| crystal | space group | case | functional | remark | result |
|---|---|---|---|---|---|
| an extra Cl atom in amorphous Ru80P20 | - | in one cell, at the highest saddle of the easiest endless path, with nearby atoms Ru 2.20, Ru 2.24, Ru 2.24, Ru 2.27, Ru 2.29, Ru 2.74 Å away, without zero-point energy | r²SCAN | not checked against measurements; a most stable site has a host atom moved to another place, and a lower one may have been missed; for H in metallic glasses such barriers are mostly above the measured ones; a learned potential made the glass | activation energy of diffusion 2.68 eV |
| amorphous In-Ga oxide (In:Ga = 1:2) | - | O atom (neighbours Ga at 1.83 Å (which has 4 O), Ga at 1.84 Å (4 O), In at 2.16 Å (4 O); 3.11 Å from the defect) at an O vacancy holding one H (charge 0; as H on metal; the missing O was bonded to 1 In and 2 Ga; nearest metals Ga at 1.7 Å, In at 2.1 Å, Ga at 2.4 Å, In at 3.0 Å and Ga at 3.6 Å) | LAK on r2SCAN geometries | not checked against measurements; a learned potential made the glass; it may ionize in a larger cell; this form is never the stable one in HSE06 | isotropic ¹⁷O hyperfine coupling -55.8 MHz; principal ¹⁷O hyperfine value (smallest in size) -49.1 MHz; principal ¹⁷O hyperfine value (middle in size) -49.3 MHz; principal ¹⁷O hyperfine value (largest in size) -68.9 MHz |
| layered hexagonal phase of AlN containing beryllium at 12.5% and zirconium at 12.5% of the cation sites, constrained to stay flat | - | stress-free, one quasi-random Al36Be6Zr6N48 cell | HSE06 on r2SCAN+rVV10 geometries | not checked against measurements | energy relative to the wurtzite phase 167.2 meV per formula unit |
| Ga vacancy point defect near the junction of GaN(0001) and Al₀.₅Ga₀.₅N lattice-coherent with it in the plane | - | 6.2 Å into the GaN from interface 1, the Ga face, (0001), of GaN against Al0.5Ga0.5N, at a site bonded to 4 N | HSE | one site in one model; a broken-symmetry spin state | net spin moment (charge state +1) 0.00 μB; shortest distance across the vacancy, N-N (charge state +1) 3.60 Å; largest Hirshfeld spin of one atom, on N (charge state +1) 0.76 μB |
| gas-phase dissociation GeH3(hmds)⁺ → GeH3⁺ + hmds | - | hmds: bis(trimethylsilyl)amido | ωB97M-V//ωB97X-D3(BJ) | not checked against measurements | dissociation energy at 0 K 3.61 eV |
| layered hexagonal phase of GaN containing beryllium at 16.7% and silicon at 16.7% of the cation sites, constrained to stay flat | - | stress-free, one quasi-random Ga32Be8Si8N48 cell | r2SCAN+rVV10 | - | effective coordination number of Ga 3.5; mean bond length of Ga 1.921 Å; effective coordination number of Be 2.9; mean bond length of Be 1.715 Å; effective coordination number of Si 3.6; mean bond length of Si 1.767 Å |
| w-aluminum nitride | - | Ge–vacancy complex (Ge_Al–V_N), net spin 1 μB at charge -1 and 0 μB at charge -2, in a metastable form at charge -2 | DD-r2SCAN | one charge is never the lowest (negative U); a lower electronic state was found; such values missed their lab check | emission width at 0 K (hole capture at charge -2) 0.49 eV |
| O vacancy near the interface of GeO₂-on-Ge(001) (structure model 2) | - | 1.5 Å into the Ge from interface 1, total charge 0, reaction: Ge-Ge + H2O → Ge-OH + H-Ge | r²SCAN | one path at one site in one model; the products have a lower arrangement; only H's modes are counted; not checked against measurements | zero-point correction to the forward barrier (with hydrogen) -0.186 eV; zero-point correction to the forward barrier (with deuterium) -0.132 eV; zero-point correction to the reverse barrier (with hydrogen) -0.076 eV; zero-point correction to the reverse barrier (with deuterium) -0.054 eV; zero-point correction to the reaction energy (with hydrogen) -0.110 eV; zero-point correction to the reaction energy (with deuterium) -0.078 eV |
| Si DB backed by three Si atoms near the Si(001)/Al₂O₃ interface | - | 0.9 Å into the Si from interface 1, the upper (001) face of Si against Al2O3, total charge 0, reaction: Si-H + NH3 → Si-NH2 + H2 | HISS | one path at one site in one model; an end point may not be fully relaxed; not checked against measurements | energy of the final state relative to the neutral passivated site alone and NH3 in the gas 0.27 eV |
| an extra Ta atom in hydrogenated amorphous silicon nitride (SiN:H) with 20% H | - | mean over cells' lowest sites | DD-PBE0 on r2SCAN geometries | not checked against measurements; the glass is a bond-switching model; the guest binds to a flaw of the glass in some cells | transition level above valence band (+4/+2) 1.74 eV |
| an O vacancy near the interface of amorphous SiO2 on amorphous InGaZnO4 | - | 0.7 Å into the amorphous InGaZnO4 from interface 2 | TASK | one site in one model; one charge is only metastable; the glass itself may hold the carrier; includes a wider rearrangement of the stack; an unsure charge correction; a lower structure may be missing; the same calculation in HSE06 missed its lab check | transition level above valence band of amorphous InGaZnO4 (+2/+1) 3.02 eV; transition level above valence band of amorphous InGaZnO4 (+2/0) 2.60 eV |
| Cu_n cluster (n = 4) on Si(100)-(2×1) precovered with one NH₂ + H pair per dimer, all NH₂ on a single side of the dimer row | - | lowest form found, unreacted with the surface | rev-vdW-DF2 | the same calculation in r2SCAN+rVV10 missed its lab check; an atom lies within the surface; may include a change of the surface itself; includes the cost of raising sunken adatoms to the surface; includes a change of depth between the clusters; rests on an intact structure that is metastable against reacting with the surface | energy to detach one atom as an isolated adatom 0.67 eV |
| orthorhombic PZO | - | Cd dopant on a Zr site (Cd_Zr) | HSE | a further charge may be stable | highest stable charge 0.00 e; lowest stable charge -2 e |
| orthorhombic (Pca2_1) Hf₀.₅Zr₀.₅O₂(111) ferroelectric capacitor with Ru(0001) electrodes at zero bias | - | 6 cation planes thick, ordered alloy, hcp Ru strained to fit the film, abrupt single-domain model, polarization counted from cubic fluorite, with Nb in place of the metal of the electrode's first plane at its top interface | LDA on r2SCAN+rVV10 geometries | not checked against measurements; such voltages were far off in lab checks, mostly with the wrong sign | built-in voltage (top electron barrier minus bottom, at zero displacement field) -0.64 V |
| O_i near the a-Al₂O₃/a-InGaZnO₄ interface | - | 0.9 Å into the amorphous Al2O3 from interface 2, bonded to 2 O at charge +2, bonded to 3 Al at charge -2, Fermi level at the VBM of amorphous InGaZnO4, against O2 molecules | HISS | one site in one model; its depth differs with its charge; not checked against measurements | formation energy (charge +2) -1.41 eV; formation energy (charge +1) -0.88 eV |
| alpha-quartz silica | P3₂21 | Ga–Mg complex (Ga_Si–Mg_Si), charge 0, spin 1/2, about C1 symmetry, nucleus: Si with 4 O at 1.58 to 1.72 Å, 2.42 Å from the atom with the most spin | DD-PBE0 on HSE06 geometries | - | net spin on the atom (in its Voronoi cell) 0.001 electrons |